Computed values

Ca2CdMgO4 (Cmmm, no. 65) by HSE06 (remark: doubtful: it includes the strain energy of another functional's geometry) -> ΔE_mix vs. Cmmm Mg3CdO4 and Cmmm Ca3CdO4 49.79 meV atom⁻¹